Ba2Cu4Zn5(100) surface (C2/m), 15.3 Å thin film / r2SCAN meta-GGA / surface energy: 1.00 J/m^2